First-principles data

Calculations on V3ScSr4O12 in Im-3m (double counting: following, bands: r2scan, kelvin: 600) with r2SCAN+DMFT at 600 K, paramagnetic yield a calculated paramagnetic-phase band gap from dynamical mean-field theory of 0.0 eV, a maximum single-axis long-lived local moment of the paramagnetic phase from DMFT of 0.53 μB and a maximum instantaneous local moment along a single axis (DMFT) of 1.49 μB. Calculations on Nb2La2O7 in Fd-3m (u: 2.8, j: 0.48, double counting: following, bands: r2scan, kelvin: 600) with r2SCAN+DMFT at 600 K with U = 2.8 eV and J = 0.48 eV, paramagnetic yield a calculated paramagnetic-phase band gap from dynamical mean-field theory of 0.0 eV, a maximum single-axis long-lived local moment of the paramagnetic phase from DMFT of 0.90 μB and a maximum instantaneous local moment along a single axis (DMFT) of 1.46 μB. Calculations on Ti3PbN in Pm-3m (double counting: fixed, bands: r2scan, kelvin: 600) with r2SCAN+DMFT at 600 K with a fixed double counting, paramagnetic yield a calculated paramagnetic-phase band gap from dynamical mean-field theory of 0.0 eV, a maximum single-axis long-lived local moment of the paramagnetic phase from DMFT of 0.43 μB and a maximum instantaneous local moment along a single axis (DMFT) of 1.62 μB. Calculations on Mg2Co2H in P4/mmm (double counting: fixed, bands: pbesol, kelvin: 600) with PBEsol+DMFT at 600 K with a fixed double counting, paramagnetic yield a calculated paramagnetic-phase band gap from dynamical mean-field theory of 0.0 eV, a DMFT mass enhancement of 2.71, a linear specific-heat coefficient γ (DMFT, per f.u.) of 38.8 mJ/(mol K²), a maximum single-axis long-lived local moment of the paramagnetic phase from DMFT of 0.80 μB and a maximum instantaneous local moment along a single axis (DMFT) of 1.45 μB. With PBEsol+DMFT at 600 K with a fixed double counting, paramagnetic, we obtain for Fe7Nb4Zr2 in R-3m (double counting: fixed, bands: pbesol, kelvin: 600) a calculated paramagnetic-phase band gap from dynamical mean-field theory of 0.0 eV, a DMFT mass enhancement of 2.26, a linear specific-heat coefficient γ (DMFT, per f.u.) of 160.0 mJ/(mol K²), a maximum single-axis long-lived local moment of the paramagnetic phase from DMFT of 1.09 μB and a maximum instantaneous local moment along a single axis (DMFT) of 2.09 μB. Calculations on Hf3Ni2Si2O4 in I4/mmm (double counting: following, bands: pbesol, kelvin: 600) with PBEsol+DMFT at 600 K, paramagnetic yield a calculated paramagnetic-phase band gap from dynamical mean-field theory of 0.0 eV, a DMFT mass enhancement of 1.02, a linear specific-heat coefficient γ (DMFT, per f.u.) of 7.1 mJ/(mol K²), a maximum single-axis long-lived local moment of the paramagnetic phase from DMFT of 0.02 μB and a maximum instantaneous local moment along a single axis (DMFT) of 0.76 μB. Calculations on Ni3Co3FeB3 in P6_3mc (double counting: fixed, bands: r2scan, kelvin: 600) with r2SCAN+DMFT at 600 K with a fixed double counting, paramagnetic yield a calculated paramagnetic-phase band gap from dynamical mean-field theory of 0.0 eV, a maximum single-axis long-lived local moment of the paramagnetic phase from DMFT of 0.96 μB and a maximum instantaneous local moment along a single axis (DMFT) of 1.93 μB. Calculations on MnNbB in P-62m with PBEsol+DMFT at 600 K with a fixed double counting, paramagnetic yield a calculated paramagnetic-phase band gap from dynamical mean-field theory of 0.0 eV, a DMFT mass enhancement of 1.30, a linear specific-heat coefficient γ (DMFT, per f.u.) of 4.1 mJ/(mol K²), a maximum instantaneous local moment along a single axis (DMFT) of 1.89 μB and a maximum single-axis long-lived local moment of the paramagnetic phase from DMFT of 0.25 μB. Calculations on VTi2Ba3N6 in P4/nmm (double counting: fixed, bands: pbesol, kelvin: 600) with PBEsol+DMFT at 600 K with a fixed double counting, paramagnetic yield a calculated paramagnetic-phase band gap from dynamical mean-field theory of 0.0 eV, a DMFT mass enhancement of 3.85, a linear specific-heat coefficient γ (DMFT, per f.u.) of 38.4 mJ/(mol K²), a maximum single-axis long-lived local moment of the paramagnetic phase from DMFT of 0.90 μB and a maximum instantaneous local moment along a single axis (DMFT) of 1.73 μB. With r2SCAN+DMFT at 600 K with a fixed double counting, paramagnetic, we obtain for Fe2Nb in P6_222 (double counting: fixed, bands: r2scan, kelvin: 600) a calculated paramagnetic-phase band gap from dynamical mean-field theory of 0.0 eV, a maximum single-axis long-lived local moment of the paramagnetic phase from DMFT of 1.06 μB and a maximum instantaneous local moment along a single axis (DMFT) of 2.04 μB. With r2SCAN+DMFT at 600 K, paramagnetic, we obtain for LiVMo2N4 in Pnnm (double counting: following, bands: r2scan, kelvin: 600) a calculated paramagnetic-phase band gap from dynamical mean-field theory of 0.0 eV and a maximum instantaneous local moment along a single axis (DMFT) of 2.13 μB. With PBEsol+DMFT at 600 K with a fixed double counting, paramagnetic, we obtain for VNb2Se9 in P2_1/m (double counting: fixed, bands: pbesol, kelvin: 600) a calculated paramagnetic-phase band gap from dynamical mean-field theory of 0.0 eV, a DMFT mass enhancement of 1.69, a linear specific-heat coefficient γ (DMFT, per f.u.) of 13.8 mJ/(mol K²), a maximum single-axis long-lived local moment of the paramagnetic phase from DMFT of 0.86 μB and a maximum instantaneous local moment along a single axis (DMFT) of 1.95 μB. Calculations on InRhNi2 in F-43m (double counting: fixed, bands: r2scan, kelvin: 600) with r2SCAN+DMFT at 600 K with a fixed double counting, paramagnetic yield a calculated paramagnetic-phase band gap from dynamical mean-field theory of 0.0 eV. With r2SCAN+DMFT at 600 K with a fixed double counting, paramagnetic, we obtain for Nb4TiSe8 in P6_3/mmc (double counting: fixed, bands: r2scan, kelvin: 600) a calculated paramagnetic-phase band gap from dynamical mean-field theory of 0.0 eV, a DMFT mass enhancement of 1.42, a linear specific-heat coefficient γ (DMFT, per f.u.) of 10.1 mJ/(mol K²), a maximum single-axis long-lived local moment of the paramagnetic phase from DMFT of 0.46 μB and a maximum instantaneous local moment along a single axis (DMFT) of 1.67 μB. Calculations on Fe2ThGeC in Cmcm (double counting: fixed, bands: pbesol, kelvin: 600) with PBEsol+DMFT at 600 K with a fixed double counting, paramagnetic yield a calculated paramagnetic-phase band gap from dynamical mean-field theory of 0.0 eV, a DMFT mass enhancement of 1.40, a linear specific-heat coefficient γ (DMFT, per f.u.) of 12.1 mJ/(mol K²), a maximum single-axis long-lived local moment of the paramagnetic phase from DMFT of 0.30 μB and a maximum instantaneous local moment along a single axis (DMFT) of 1.80 μB. Calculations on VRe2Mn in Fm-3m (double counting: fixed, bands: r2scan, kelvin: 600) with r2SCAN+DMFT at 600 K with a fixed double counting, paramagnetic yield a calculated paramagnetic-phase band gap from dynamical mean-field theory of 0.0 eV, a long-time μ_loc (DMFT) of 1.43 μB and a DMFT instantaneous local magnetic moment of 2.33 μB. Calculations on D024 Ni3Ti with PBEsol+DMFT at 600 K with a fixed double counting, paramagnetic yield a calculated paramagnetic-phase band gap from dynamical mean-field theory of 0.0 eV, a DMFT mass enhancement of 1.26, a linear specific-heat coefficient γ (DMFT, per f.u.) of 2.3 mJ/(mol K²), a maximum instantaneous local moment along a single axis (DMFT) of 1.61 μB and a maximum single-axis long-lived local moment of the paramagnetic phase from DMFT of 0.05 μB. With r2SCAN+DMFT at 600 K with J = 0.6 eV and a fixed double counting, paramagnetic, we obtain for Ni5Fe5Si6 in Amm2 (j: 0.6, double counting: fixed, bands: r2scan, kelvin: 600) a calculated paramagnetic-phase band gap from dynamical mean-field theory of 0.0 eV, a maximum single-axis long-lived local moment of the paramagnetic phase from DMFT of 0.63 μB and a maximum instantaneous local moment along a single axis (DMFT) of 1.75 μB. With r2SCAN+DMFT at 600 K with a fixed double counting, paramagnetic, we obtain for Fe4CrLu2Ca3C10 in Amm2 (double counting: fixed, bands: r2scan, kelvin: 600) a calculated paramagnetic-phase band gap from dynamical mean-field theory of 0.0 eV, a maximum single-axis long-lived local moment of the paramagnetic phase from DMFT of 0.90 μB and a maximum instantaneous local moment along a single axis (DMFT) of 2.10 μB. With PBEsol+DMFT at 600 K with a fixed double counting, paramagnetic, we obtain for Ni2Pd5Zn in I4/mmm (double counting: fixed, kelvin: 600) a calculated paramagnetic-phase band gap from dynamical mean-field theory of 0.0 eV, a DMFT mass enhancement of 1.80, a linear specific-heat coefficient γ (DMFT, per f.u.) of 49.4 mJ/(mol K²), a maximum single-axis long-lived local moment of the paramagnetic phase from DMFT of 0.60 μB and a maximum instantaneous local moment along a single axis (DMFT) of 1.07 μB. With r2SCAN+DMFT at 600 K, paramagnetic, we obtain for Nb4CrBaO8 in P4/m (double counting: following, bands: r2scan, kelvin: 600) a calculated paramagnetic-phase band gap from dynamical mean-field theory of 0.0 eV, a long-time μ_loc (DMFT) of 1.20 μB and a DMFT instantaneous local magnetic moment of 1.95 μB. With r2SCAN+DMFT at 600 K, paramagnetic, we obtain for ordered MnSb0.5As0.5 in P-6m2 (double counting: following, bands: r2scan, kelvin: 600) a calculated paramagnetic-phase band gap from dynamical mean-field theory of 0.0 eV, a maximum single-axis long-lived local moment of the paramagnetic phase from DMFT of 3.92 μB and a maximum instantaneous local moment along a single axis (DMFT) of 4.06 μB. Calculations on L10 NiPd in P4/mmm (double counting: fixed, bands: pbesol, kelvin: 600) with PBEsol+DMFT at 600 K with a fixed double counting, paramagnetic yield a calculated paramagnetic-phase band gap from dynamical mean-field theory of 0.0 eV, a DMFT mass enhancement of 2.13, a linear specific-heat coefficient γ (DMFT, per f.u.) of 29.2 mJ/(mol K²), a maximum single-axis long-lived local moment of the paramagnetic phase from DMFT of 0.51 μB and a maximum instantaneous local moment along a single axis (DMFT) of 1.06 μB. With r2SCAN+DMFT at 600 K with a fixed double counting, paramagnetic, we obtain for Pt2CoMg in P4/mmm (double counting: fixed, bands: r2scan, kelvin: 600) a calculated paramagnetic-phase band gap from dynamical mean-field theory of 0.0 eV, a maximum single-axis long-lived local moment of the paramagnetic phase from DMFT of 1.22 μB and a maximum instantaneous local moment along a single axis (DMFT) of 1.73 μB. Calculations on VTi3Sr4N8 in P4mm (u: 4.9, double counting: fixed, bands: pbesol, kelvin: 600) with PBEsol+DMFT at 600 K with U = 4.9 eV and a fixed double counting, paramagnetic yield a calculated paramagnetic-phase band gap from dynamical mean-field theory of 0.0 eV, a DMFT mass enhancement of 2.13, a linear specific-heat coefficient γ (DMFT, per f.u.) of 11.3 mJ/(mol K²), a maximum single-axis long-lived local moment of the paramagnetic phase from DMFT of 0.62 μB and a maximum instantaneous local moment along a single axis (DMFT) of 1.68 μB. With r2SCAN+DMFT at 600 K with a fixed double counting, paramagnetic, we obtain for Cu5Pd2Ni in I4/mmm (double counting: fixed, bands: r2scan, kelvin: 600) a calculated paramagnetic-phase band gap from dynamical mean-field theory of 0.0 eV, a DMFT mass enhancement of 1.30, a linear specific-heat coefficient γ (DMFT, per f.u.) of 10.3 mJ/(mol K²), a maximum single-axis long-lived local moment of the paramagnetic phase from DMFT of 0.20 μB and a maximum instantaneous local moment along a single axis (DMFT) of 0.96 μB. With PBEsol+DMFT at 600 K with a fixed double counting, paramagnetic, we obtain for D019 PtCo3 (double counting: fixed, bands: pbesol, kelvin: 600) a calculated paramagnetic-phase band gap from dynamical mean-field theory of 0.0 eV, a DMFT mass enhancement of 2.31, a linear specific-heat coefficient γ (DMFT, per f.u.) of 74.9 mJ/(mol K²), a maximum single-axis long-lived local moment of the paramagnetic phase from DMFT of 0.95 μB and a maximum instantaneous local moment along a single axis (DMFT) of 1.69 μB. Calculations on MnLiC in Pbcm (double counting: fixed, bands: pbesol, kelvin: 300) with PBEsol+DMFT at 300 K with a fixed double counting, paramagnetic yield a calculated paramagnetic-phase band gap from dynamical mean-field theory of 0.0 eV, a DMFT mass enhancement of 3.21, a linear specific-heat coefficient γ (DMFT, per f.u.) of 30.0 mJ/(mol K²), a maximum single-axis long-lived local moment of the paramagnetic phase from DMFT of 0.89 μB and a maximum instantaneous local moment along a single axis (DMFT) of 2.18 μB. Calculations on Na3PbTi2(CN2)6 in R3 (double counting: fixed, bands: r2scan, kelvin: 600) with r2SCAN+DMFT at 600 K with a fixed double counting, paramagnetic yield a calculated paramagnetic-phase band gap from dynamical mean-field theory of 0.0 eV, a maximum single-axis long-lived local moment of the paramagnetic phase from DMFT of 0.49 μB and a maximum instantaneous local moment along a single axis (DMFT) of 1.35 μB. With PBEsol+DMFT at 600 K with a fixed double counting, paramagnetic, we obtain for AlTi6C4 in Cmcm a calculated paramagnetic-phase band gap from dynamical mean-field theory of 0.0 eV, a DMFT mass enhancement of 1.15, a linear specific-heat coefficient γ (DMFT, per f.u.) of 14.3 mJ/(mol K²), a maximum instantaneous local moment along a single axis (DMFT) of 1.60 μB and a maximum single-axis long-lived local moment of the paramagnetic phase from DMFT of 0.17 μB. With r2SCAN+DMFT at 600 K with a fixed double counting, paramagnetic, we obtain for RuCo5La4 in C2 (double counting: fixed, bands: r2scan, kelvin: 600) a calculated paramagnetic-phase band gap from dynamical mean-field theory of 0.0 eV, a maximum single-axis long-lived local moment of the paramagnetic phase from DMFT of 0.55 μB and a maximum instantaneous local moment along a single axis (DMFT) of 1.53 μB. Calculations on VTiSb in P-3m1 (double counting: fixed, bands: pbesol, kelvin: 600) with PBEsol+DMFT at 600 K with a fixed double counting, paramagnetic yield a calculated paramagnetic-phase band gap from dynamical mean-field theory of 0.0 eV, a DMFT mass enhancement of 2.62, a linear specific-heat coefficient γ (DMFT, per f.u.) of 35.2 mJ/(mol K²), a maximum single-axis long-lived local moment of the paramagnetic phase from DMFT of 1.58 μB and a maximum instantaneous local moment along a single axis (DMFT) of 2.46 μB.